DFT results

formula	symmetry	theory	atomic volume [Å3/atom]
AsBaO6SrY	F-43m, #216	MS-B86bl	14